Calculated properties

## amorphous In-Ga-O with In:Ga = 2:1, In atom (bonded to 5 O at 2.07 to 2.25 Å), quenched structure 6, no defects
HSE06 on r²SCAN geometries results
remark: such values missed their lab check, which had only other elements; a learned potential made the glass; the sign means little, as η is near 1
quadrupole coupling C_Q of ¹¹⁵In: -184 MHz

## AlN, vacancy on the Al sublattice next to Al-site Ca (VAl–CaAl), total spin moment of 0 μB in the 0 charge state and 1 μB in the -1 charge state
r²SCAN + one-dimensional multiphonon theory with HSE06 coupling results
remark: a lower electronic state was found; the spin is unsure; other routes probably dominate; such values missed their lab check badly, and real capture can be far faster
direct multiphonon capture cross-section at 300 K (hole capture at charge -1): 1.6e-17 cm²

## rutile SnO2, Sn-site vanadium, charge-state-specific ground-state geometry
HSE06 results
remark: not checked against measurements
change in formation energy at a hydrostatic volume change of -1.5% (charge +1, Fermi level at the valence band top): -160 meV
change in formation energy at a hydrostatic volume change of +1.5% (charge +1, Fermi level at the valence band top): 142 meV
change in formation energy at -2% biaxial strain in the (001) plane (charge +1, Fermi level at the valence band top): -228 meV
change in formation energy at +2% biaxial strain in the (001) plane (charge +1, Fermi level at the valence band top): 129 meV
change in formation energy at -1% strain under uniaxial stress along [100] (charge +1, Fermi level at the valence band top): -22 meV
change in formation energy at +1% strain under uniaxial stress along [100] (charge +1, Fermi level at the valence band top): 16 meV

## monoclinic ZrO2, Zr-site Nb next to Zr-site La (NbZr–LaZr), charge +1, spin 1/2, about C1 symmetry, nucleus: Zr with 7 O at 2.01 to 2.50 Å, 2.21 Å from the atom with the most spin
HSE06 results
remark: a lower, rearranged state exists; the isotropic part lacks core polarization
axial ⁹¹Zr hyperfine coupling b (A∥ = a + 2b): -0.99 MHz

## hydroxylated (-111)-oriented monoclinic HfO2 surface with 2.3 × 10¹⁴ terminal and 2.3 × 10¹⁴ bridging OH per cm², band of the skeletal bend at S bonded to C and three O (the lower in wavenumber of 2 such; 2 modes per cell) at the reacting site after the step OH* + MeSO3H → O3SMe* + H2O, slab model with a cell area of 1.3 nm²
rev-vdW-DF2 results
remark: such values missed their lab check in r2SCAN+rVV10; the product may have lower forms
harmonic wavenumber (intensity-weighted mean): 369 cm-1

## sodium solute at the Σ9 (114)[1-10] coincidence-site-lattice symmetric tilt boundary in bcc molybdenum, solute on the Mo site 2.9 Å away from the interface plane, boundary area of 0.84 nm² per solute atom
r²SCAN results
remark: this method missed its lab check
segregation energy from a substitutional site in bulk Mo (negative if bound): -0.04 eV

## Si3Ge (P-4m2) with Be on 6.25% of the Ge sites (7.5×10²⁰ cm⁻³), ordered alloy, periodic array of neutral dopants, at the undoped r2SCAN lattice, no spin-orbit coupling
LAK on r²SCAN geometries results
remark: not checked against measurements
dopant scattering potential for holes (rms matrix element times cell volume, between states 0.57 Å⁻¹ apart and 0.32 eV from the band edge): 120 eV Å³

## hydroxylated α-Al2O3(0001) slab carrying 15.3 bridging OH groups per square nanometer of surface, S atom (in a molecule with no bond to the surface; bonded to H and C; accepting an H bond from O, donating an H bond to O) of intact adsorbed PhSH, surface coverage 0.73 nm⁻²
r²SCAN ΔSCF on r²SCAN+rVV10 geometries results
remark: not checked against measurements
core-level S 2p3/2 binding-energy shift (relative to S bonded to H and C in gaseous PhSH): -1.50 eV
initial-state part of the S 2p3/2 shift (relative to S bonded to H and C in gaseous PhSH): -0.55 eV
final-state (screening) part of the S 2p3/2 shift (relative to S bonded to H and C in gaseous PhSH): -0.95 eV

## the aqueous cleavage of the Si-O bond of Si(OSiH3)(OH)2-OSiH3 (a cluster model of SiO2) by water, 6 further explicit waters, in pure water, associative path
ωB97M-V/SMD//B3LYP-D4 results
remark: this method missed its lab check
electronic energy of the product complex relative to the separated reactants: -42.4 kJ/mol

## shorted parallel-plate capacitor made of (0001)-oriented WZ AlN and (111)-oriented, titanium-terminated TiN electrodes, 8 cation planes thick, rock-salt TiN strained to fit the film, abrupt single-domain model, with 1/3 N removed for each outermost cation at its top interface, polarized toward the top interface, at the interface that the polarization points toward
r²SCAN+rVV10 results
remark: not checked against measurements; the film reconstructed here
distance from the film's outermost cations to the electrode's first plane: 2.22 Å
buckling of the electrode's first plane: 0.01 Å
Bader charge of the nearer half of the electrode: 4.95 e/nm²
mean Bader charge of the film's outermost N: -2.42 e
greatest height of the film's N beyond its outermost cations: -0.69 Å

## luzonite Ga3AlAs4 in P-43m, Pb on Al's site, an ordered alloy
r²SCAN with HSE06 band edges results
remark: spin-orbit coupling matters here, and is left out; this method missed its lab check
transition level above valence band (+1/0): 1.35 eV
transition level below conduction band (+1/0): 0.32 eV

## the aqueous cleavage of the Si-Si bond of SiF3-SiH3 (a cluster model of silicon) by OH⁻ with N(CH3)4⁺, 3 further explicit waters, etchant at 1 mol/L, its parts already together, associative path
r²SCAN-D4/SMD//B3LYP-D4 results
remark: this method missed its lab check; the change with temperature is unreliable
log10 of the Eyring rate per bond in s⁻¹ (80 °C, 1 mol/L of preassociated etchant): 2.2

## amorphous In-Ga-O with In:Ga = 1:2, O atom (bonded to 1 In and 1 Ga; 2.70 Å from the defect) at interstitial H (charge -1; as a hydroxyl; nearest metals Ga at 2.4 Å, Ga at 2.5 Å, Ga at 2.6 Å, Ga at 2.6 Å and In at 2.8 Å)
LAK on r²SCAN geometries results
remark: such values missed their lab check; a learned potential made the glass; metals trap two of the electrons, and in HSE06 such forms are almost never as stable as charge +1; includes a lasting rearrangement of the glass
quadrupole coupling C_Q of ¹⁷O: -6.58 MHz

## 5-coordinated surface site of GaF3 (01-12), reaction Ga(OiPr)3* → Ga vacancy + Ga(OiPr)3(g) at a top Ga atom (originally bonded to 5 F), in-plane supercell area: 2.01 nm2
HSE06-D3(BJ)//r²SCAN+rVV10 results
remark: not checked against measurements; a state is an ion pair, not a neutral adsorbed molecule; a state may be metastable
desorption energy of the etch product: 4.36 eV

## O-deficient orthorhombic Pca2_1 HfO2 with uncompensated vacancies on 3.12% of the O sites, (001) film at +2% biaxial strain, Hf32O62 cell, lowest unconstrained path found for polarization reversal in 32 formula units
HSE06 on r²SCAN+rVV10 geometries results
remark: not checked against measurements; the path passes a structure below both polar states; the saddle is unconfirmed; its saddle is one of uniform reversal; a path that begins at a vacancy wasn't tried
switching barrier: 24.7 meV per formula unit

## amorphous Ga-Zn-O with Ga:Zn = 2:1, O atom (bonded to 2 Ga and 1 Zn; 3.52 Å from the defect) at an O vacancy holding one H (charge -1; as H on metal; the missing O was bonded to 2 Ga and 1 Zn; nearest metals Ga at 1.6 Å, Zn at 1.8 Å, Ga at 3.1 Å, Zn at 3.4 Å and Ga at 3.5 Å)
LAK on r²SCAN geometries results
remark: such values missed their lab check; a learned potential made the glass; metals trap two of the electrons
quadrupole coupling C_Q of ¹⁷O: 5.33 MHz

## shorted metal-ferroelectric-metal structure of Pca2_1 Hf0.5Zr0.5O2(001) with Ta-terminated TaN(111) as top and bottom electrodes, 8 cation planes thick, ordered alloy, rock-salt TaN strained to fit the film, abrupt single-domain model, polarization counted from cubic fluorite, with 1/2 O added and 1/2 H added for each outermost cation at its top interface, polarized toward the top interface, at the interface that the polarization points away from
r²SCAN+rVV10 results
remark: not checked against measurements; an electrode reconstructed
areal density of contacts from the film's Zr to the electrode's Ta: 13.9 per nm²
shortest length of contacts from the film's Zr to the electrode's Ta: 3.00 Å
mean length of contacts from the film's Zr to the electrode's Ta: 3.48 Å

## alpha-quartz SiO2, vacancy on the O sublattice next to Si-site C (VO–CSi), total spin moment of 1 μB in the -1 charge state and 0 μB in the -2 charge state
HSE06 results
remark: it has rearranged away from the named sites; such values missed their lab check
emission width at 0 K (hole capture at charge -2): 0.63 eV

## gas-phase dissociative electron attachment e⁻ + Hf(NHtBu)(OMe)3 → Hf(NHtBu)(OMe)2 + OCH3⁻
ωB97M-V//ωB97X-D3(BJ) results
remark: not checked against measurements
thermochemical threshold energy at 0 K: 3.67 eV

## Mo2C in Pbcn, Ta migration by the vacancy mechanism, on Mo's site, paired with a vacancy of Mo, axes a < c < b
r²SCAN results
Bader charge of Ta (at the transition state): 1.39 e
magnetic moment of Ta (at the transition state): 0 μB
relaxation volume (at the transition state): -0.7 Å³
shortest Ta-C distance (at the transition state): 2.11 Å

## zinc-blende GaSb in F-43m, interstitial Mg, charge +2, no free-carrier scattering, 1e20 defects/cm³, 300 K, relaxation-time approximation
PBEsol (partly with r²SCAN force constants) + T-matrix and Boltzmann transport results
remark: the same calculation in r2SCAN missed its lab check on dopants that give free carriers; the defect's scattering is probably a little low; the host's gap nearly or wholly closes in this functional
phonon frequency (below which 50% of the heat is carried): 1.1 THz
phonon mean free path (below which 50% of the heat is carried): 520 nm

## CH3CH2O on F-precovered Rh(111) (9.9 F/nm²), periodic surface cell of 1.01 square nanometres
rev-vdW-DF2 results
remark: this method missed its lab check on clean surfaces
formation energy (against CH4(g), H2O(g) and H2(g)): 1.12 eV
change in adsorption energy from the clean surface (positive if weaker): -0.07 eV

## amorphous 5:1:6 indium-gallium-zinc oxide, O atom (neighbours In at 2.08 Å (which has 5 O), In at 2.17 Å (5 O), In at 2.18 Å (5 O), In at 2.32 Å (6 O)), quenched structure 6, no defects, broadening of 1 eV, energy axis shifted so the ZnO peak matches experiment
LAK with a full core hole on r²SCAN geometries results
remark: such values missed their lab check; a learned potential made the glass
onset of the O K-edge absorption (where the cross-section reaches 0.25 Mb): 531.30 eV
centroid of the O K-edge absorption (over 528 to 548 eV): 538.54 eV
peak energy of the O K-edge absorption (1st of 3 peaks): 532.5 eV
peak energy of the O K-edge absorption (2nd of 3 peaks): 534.4 eV
peak energy of the O K-edge absorption (3rd of 3 peaks): 540.8 eV

## interstitial H atom beneath the NiAl(100) surface with Al termination, 1.5 H atoms/nm², lowest-energy site 2.15–4.3 Å below the surface
rev-vdW-DF2 results
vibrational frequency of H in the fixed host (lowest of three modes): 671 cm⁻¹
vibrational frequency of H in the fixed host (middle of three modes): 679 cm⁻¹
vibrational frequency of H in the fixed host (highest of three modes): 1368 cm⁻¹